We ran LDA on InGaS2 in P-6m2 and found that its ΔE_f is -0.68 eV atom⁻¹.
When Sr2NiGe2Si in Fddd is calculated with PBE, the ΔE_f is -0.55 eV atom⁻¹.
When Cd2BeS2Se in Imm2 is calculated with PBE, the ΔE_f is -0.65 eV atom⁻¹.
When SiGe in Cm is calculated with PBE, the ΔE_f is 0.02 eV atom⁻¹.
We ran MACE-MPA-0 (machine-learned potential) on V2MnCoAs2 in R3m and found that its ΔE_f is -0.31 eV atom⁻¹.
When CoPt2Ni9 in P4/mmm is calculated with PBEsol, the ΔE_f is -0.04 eV atom⁻¹.
We ran PET-OMat-S (machine-learned potential) on HfZrSe4 in Cmmm and found that its ΔE_f is -1.19 eV atom⁻¹.
We ran PBE+D3 on Zn3PAs in P-6m2 and found that its ΔE_f is -0.13 eV atom⁻¹.
We ran r²SCAN on PtNi3Ge2Si2 in Pm (remark: doubtful: it includes the strain energy of another functional's geometry) and found that its ΔE_f is -0.42 eV atom⁻¹.
We ran PBEsol on Ta5TiC3N3 in Imm2 and found that its ΔE_f is -0.79 eV atom⁻¹.
We ran SCAN on AgSnN in P63mc (remark: doubtful: it includes the strain energy of another functional's geometry) and found that its ΔE_f is 0.44 eV atom⁻¹.
When BaAl2ZrSe6 in I-42m is calculated with PBE, the ΔE_f is -0.96 eV atom⁻¹.
We ran LDA on TiNbRu4Al2 in R-3m (remark: doubtful: it includes the strain energy of another functional's geometry) and found that its ΔE_f is -0.69 eV atom⁻¹.
When Sr3CdF8 in Pm-3m is calculated with PBEsol (remark: doubtful: it includes the strain energy of another functional's geometry), the ΔE_f is -3.49 eV atom⁻¹.
We ran MACE-MPA-0 (machine-learned potential) on Cd2SnZnO4 in Pmm2 and found that its ΔE_f is -1.26 eV atom⁻¹.
We ran PBE on NaCu3OS in R3m and found that its ΔE_f is -0.52 eV atom⁻¹.
We ran vdW-DF-C09 on Sn5Ge3O8 in Cm (remark: doubtful: it includes the strain energy of another functional's geometry) and found that its ΔE_f is -1.34 eV atom⁻¹.
When SiSn in Fm-3m is calculated with SevenNet-l3i5 (machine-learned potential), the ΔE_f is 0.35 eV atom⁻¹.
We ran PBEsol on Mn2SSe in P-6m2 (remark: doubtful) and found that its ΔE_f is -0.48 eV atom⁻¹.
When CsKMgSe2 in P-4m2 is calculated with r²SCAN, the ΔE_f is -1.02 eV atom⁻¹.
When TiRe3S4Te4 in R3m is calculated with LDA, the ΔE_f is -0.62 eV atom⁻¹.
We ran PET-OMat-S (machine-learned potential) on IrNi2Si6 in P-3m1 and found that its ΔE_f is -0.39 eV atom⁻¹.
We ran PBEsol on Al2GaBNP3 in Amm2 and found that its ΔE_f is -0.47 eV atom⁻¹.
When CoNi2B3 in Amm2 is calculated with LDA (remark: doubtful: it includes the strain energy of another functional's geometry), the ΔE_f is -0.35 eV atom⁻¹.